First-principles data

1. CrZr2HfN4 [P4mm, tetragonal]: LAK (remark: not the ground state) N(E) within ~0.2 eV of EF 0.291 states/eV per atom, spin polarisation near the Fermi level 16.04 %, maximum local spin moment 3.140 Bohr magnetons
2. LaTe (lanthanum monotelluride) [Fm-3m, cubic], lattice parameters set to LaSe values: rSCAN N(E) within ~0.2 eV of EF 0.518 states/eV per atom, mean Fermi velocity ⟨vF⟩ 8.265 10⁵ m/s
3. HfMoS4, two-dimensional (2D) nanosheet, lattice parameters set to MoReS4 values: DFT-PBE N(E) within ~0.2 eV of EF 0.465 states/eV per atom
4. HfTi3Si3Ge [Pm]: DFT-PBEsol N(E) within ~0.2 eV of EF 0.283 states/eV per atom
5. RuCePO [P4/nmm, tetragonal], at p = 20 GPa: r2SCAN+rVV10 (remark: doubtful: the average over energy may be far from the value at the Fermi level itself, and can even change the other way) N(E) within ~0.2 eV of EF 0.424 states/eV per atom, spin polarisation near the Fermi level 43.83 %
6. CaPbSn2Se6 [P4/mmm]: DFT-r2SCAN N(E) within ~0.2 eV of EF 0.405 states/eV per atom
7. AlRuN [P4/nmm, tetragonal]: BLYP N(E) within ~0.2 eV of EF 0.363 states/eV per atom
8. rock salt vanadium nitride: AM05 N(E) within ~0.2 eV of EF 0.797 states/eV per atom, mean Fermi velocity ⟨vF⟩ 4.491 10⁵ m/s, Voigt–Reuss–Hill shear modulus 171.5 GPa, Young's modulus (Voigt–Reuss–Hill average) 440.1 GPa, C11 683.6 GPa, C12 165.2 GPa [experiment: shear modulus = 142 GPa (NaCl type), Young's modulus = 380 GPa (cubic, 298 K); VN (cubic, Fm-3m): C11 = 530 GPa (epitaxial single-crystal film on MgO(001), 1.2 um thick, SAW velocity directional variation), C12 = 142 GPa (epitaxial single-crystal film on MgO(001), 2.6 um thick, SAW velocity directional variation)]
9. PdCoMn2 [P-6m2, hexagonal]: DFT-PBE (remark: not the ground state) N(E) within ~0.2 eV of EF 0.638 states/eV per atom, mean Fermi velocity ⟨vF⟩ 3.698 10⁵ m/s, spin polarisation near the Fermi level -16.10 %, maximum local spin moment 3.538 Bohr magnetons, orientationally averaged unscreened plasma frequency 4.835 eV, ab-plane unscreened plasma frequency 5.057 eV
10. TaNb2TiC4 [P2/m, monoclinic]: LAK N(E) within ~0.2 eV of EF 0.326 states/eV per atom
11. WTiGe [P-62m, hexagonal], -1% isotropic strain within the (11-20) plane: optB88-vdW N(E) within ~0.2 eV of EF 0.853 states/eV per atom
12. W3V [Cmmm, orthorhombic], (010) plane strained biaxially by +2.4%, remaining dimensions unchanged: DFT-PBEsol N(E) within ~0.2 eV of EF 0.506 states/eV per atom, mean Fermi velocity ⟨vF⟩ 5.714 10⁵ m/s, strain energy per atom 33.14 meV per atom, average in-plane stress (tensile positive) 13.92 GPa
13. Pd6Ge2Si [P-6, hexagonal], -1.2% isotropic strain within the (0001) plane: DFT-r2SCAN N(E) within ~0.2 eV of EF 0.206 states/eV per atom, strain energy per atom 1.570 meV per atom, average in-plane stress (tensile positive) -1.563 GPa
14. SiC (silicon carbide) [Cm, monoclinic]: DFT-PBEsol N(E) within ~0.2 eV of EF 0.109 states/eV per atom
15. GaAl [C2/m], +3% biaxial strain in the (001) plane: DFT-PBE (remark: doubtful: the k-mesh, or the interpolation on it, may be too coarse) N(E) within ~0.2 eV of EF 0.374 states/eV per atom
16. FePd [Pm-3m, cubic]: DFT (LDA) (remark: not the ground state) N(E) within ~0.2 eV of EF 1.510 states/eV per atom, mean Fermi velocity ⟨vF⟩ 2.747 10⁵ m/s, spin polarisation near the Fermi level -85.01 %, maximum local spin moment 2.937 Bohr magnetons [experiment: FePd (CuAuI type, P4/mmm): ordered moment = 2.85 μB (for Fe)]
17. NiHfSi2 [Pmn21, orthorhombic], under uniaxial strain of -1.5% in the [100] direction: DFT-PBE N(E) within ~0.2 eV of EF 0.280 states/eV per atom, strain energy per atom 1.689 meV per atom, axial stress under uniaxial loading (tensile positive) -2.518 GPa
18. ReMoTe4 [P-6m2, hexagonal], at p = 4 GPa: DFT (LDA) N(E) within ~0.2 eV of EF 0.573 states/eV per atom
19. TiTaO4 [Cmmm], on the lattice of YTaO4: DFT-r2SCAN N(E) within ~0.2 eV of EF 0.285 states/eV per atom, spin polarisation near the Fermi level 93.26 %, maximum local spin moment 0.830 Bohr magnetons
20. TaGe [P63/mmc, hexagonal]: PW91 N(E) within ~0.2 eV of EF 0.901 states/eV per atom, mean Fermi velocity ⟨vF⟩ 3.758 10⁵ m/s
21. Rh2LaB2C [I4/mmm, tetragonal]: DFT-PBEsol N(E) within ~0.2 eV of EF 0.386 states/eV per atom
22. PtCuAl5 [Cm], on the lattice of NiCuAl5: DFT-r2SCAN N(E) within ~0.2 eV of EF 0.292 states/eV per atom
23. L12 In3Sc, -0.5% isotropic strain within the (111) plane: DFT-PBEsol (remark: doubtful) N(E) within ~0.2 eV of EF 0.512 states/eV per atom, mean Fermi velocity ⟨vF⟩ 5.739 10⁵ m/s
24. Ti4CdP4S [I4/mmm, tetragonal]: DFT-r2SCAN N(E) within ~0.2 eV of EF 0.703 states/eV per atom